First-principles data

tetragonal Sc2Bi (space group P4/nmm)
functional: DFT (r2SCAN)
interband contribution to ε_2 at 3 eV: 13
interband contribution to ε_2 at 5 eV: 9.3

monoclinic CaRu2B2 (space group C2/c)
functional: DFT (r2SCAN)
σ_abs/V for a small spherical nanoparticle in water at λ = 400–700 nm: 15 μm²/μm³
σ_abs/V for a small spherical nanoparticle in water at λ = 700–1350 nm: 6.6 μm²/μm³

orthorhombic GaAlO3 (space group Pna21)
functional: DFT (r2SCAN)
elastic tensor component C11: 395 GPa
elastic tensor component C12: 167 GPa
elastic tensor component C13: 134 GPa
elastic tensor component C22: 323 GPa
elastic tensor component C23: 130 GPa
elastic tensor component C33: 328 GPa

HfPt5P (space group P4/mmm)
functional: DFT (r2SCAN)
bulk modulus B_0: 234 GPa

monoclinic Na2Ru2O7 (space group C2/m)
functional: r2SCAN shifted to the HSE06 gap
RI (long-wavelength limit): 2.29
ε_inf: 5.24
589 nm refractive index: 2.70
long-wavelength birefringence: 0.615
birefringence at 589 nm: 1.278
direct-transition absorption onset at α = 1 × 10⁴ cm⁻¹: 2.35 eV

cubic ScNi4In (space group F-43m)
functional: DFT (r2SCAN)
N_3d(E_F) of Sc in states/(eV·Sc atom): 0.33
N_3d(E_F) of Ni in states/(eV·Ni atom): 0.78
N_5s(E_F) of In in states/(eV·In atom): 0.055
N_5p(E_F) of In in states/(eV·In atom): 0.42

NiGaS2 (space group P-4m2)
functional: DFT (r2SCAN)
Ga quadrupolar coupling constant C_Q (absolute value): 3.09 MHz
frequency of the uppermost Ga NQR line: 1.54 MHz
principal component of the electric field gradient at the sulfur site: -6.89 ×10²¹ V/m²
S-site field-gradient asymmetry parameter: 0.70
S quadrupolar coupling constant C_Q (absolute value): 11.6 MHz
frequency of the uppermost S NQR line: 6.24 MHz

orthorhombic Mn3Ru4Al (space group Pmmm)
functional: DFT (r2SCAN)
elastic tensor component C44: 61.3 GPa
elastic tensor component C55: 158 GPa
elastic tensor component C66: 164 GPa

rhombohedral La6RuIr2Pd (space group R3)
functional: DFT (r2SCAN)
intensity reflection coefficient at 450 nm: 50 %
intensity reflection coefficient at 550 nm: 48 %
intensity reflection coefficient at 633 nm: 48 %
intensity reflection coefficient at 650 nm: 48 %

orthorhombic EuCoAs2 (space group Cmcm)
functional: DFT (r2SCAN)
Co quadrupolar coupling constant C_Q (absolute value): 27.5 MHz
frequency of the uppermost Co NQR line: 5.86 MHz

tetragonal SrScCu2 (space group P4/mmm)
functional: DFT (r2SCAN)
N_4d(E_F) of Sr in states/(eV·Sr atom): 1.10
N_3d(E_F) of Sc in states/(eV·Sc atom): 1.21
N_3d(E_F) of Cu in states/(eV·Cu atom): 0.11

orthorhombic Mg2AgGa3 (space group Fmmm)
functional: DFT (r2SCAN)
mean net atomic charge of Mg from Bader analysis: 1.58 e
mean net atomic charge of Ag from Bader analysis: -1.11 e
mean net atomic charge of Ga from Bader analysis: -0.69 e

hexagonal Ba2Sr6Mg (space group P-6m2)
functional: DFT (r2SCAN)
Ba 5p orbital occupancy per atom: 6.0
occupied Ba 5p band center relative to the Fermi level: -14.54 eV

BaAgAs (space group I41md)
functional: r2SCAN+rVV10
principal component of the electric field gradient at the barium site: -6.01 ×10²¹ V/m²
Ba-site field-gradient asymmetry parameter: 0.58
Ba quadrupolar coupling constant C_Q (absolute value): 34.3 MHz
frequency of the uppermost Ba NQR line: 18.1 MHz
principal component of the electric field gradient at the silver site: 22.4 ×10²¹ V/m²
Ag-site field-gradient asymmetry parameter: 0.00

KPaUO6 (space group Imma)
functional: hybrid DFT (HSE06)
calculated smallest direct gap: 3.88 eV
calculated E_g (with SOC): 3.41 eV
calculated minimum vertical band gap in the presence of SOC: 3.50 eV

Pd2Au2In3 (space group Cmmm)
functional: DFT (r2SCAN)
formation enthalpy: -0.3 eV/atom

trigonal AcAlTeO6 (space group P-31c)
functional: DFT (r2SCAN)
in-plane electron effective mass m*_ab: 0.49 m₀
m_e* along c: 0.68 m₀

orthorhombic Ag2AuZn3 (space group Fmmm)
functional: DFT (r2SCAN)
resistivity–mean free path product along the worst axis: 13.6 ×10⁻¹⁶ Ω m²

rhombohedral Na4Bi3MnSe8 (space group R-3m)
functional: r2SCAN+rVV10
mean net atomic charge of Na from Bader analysis: 0.85 e
mean net atomic charge of Bi from Bader analysis: 1.18 e
mean net atomic charge of Mn from Bader analysis: 1.23 e
mean net atomic charge of Se from Bader analysis: -1.02 e

tetragonal Sr2Mn2CmO7 (space group I4/mmm)
functional: r2SCAN+U
calculated band gap in the semiconducting spin channel: 2.75 eV

trigonal ZnCoPuO6 (space group P-31c)
functional: r2SCAN+U
hole eff. mass (ab plane): 6.8 m₀
effective hole mass along the crystallographic c axis: 2.4 m₀

Mg4Au2Ge (space group R-3m)
functional: DFT (r2SCAN)
optical dielectric constant (real part, 633 nm): -12
imaginary part of the dielectric function at 633 nm: 27

hexagonal YPtP (space group P63/mmc)
functional: DFT (r2SCAN)
shear modulus: 52.9 GPa
elastic modulus (E): 141 GPa
negative ratio of transverse to axial strain: 0.33
density: 9.17 g/cm³
B: 131 GPa
universal anisotropy index A^U: 0.21

Ti5CuGa3 (space group P63/mcm)
functional: DFT (r2SCAN)
resistivity–mean free path product along the worst axis: 40.8 ×10⁻¹⁶ Ω m²